orthorhombic PbY2S4 [Cmcm] / r2SCAN / E_f -1.91 eV/atom
tetragonal NaPd4 [I4/m], (110)-oriented surface / r2SCAN / surface energy γ 1.10 J/m2
triclinic SnSbF7 [P-1] / HSE06 / theoretical direct gap E_g^dir 4.77 eV
tetragonal BaLaPd4GeSi3 [P4/mmm], (001)-oriented surface, alternative termination / r2SCAN / surface energy γ 0.87 J/m2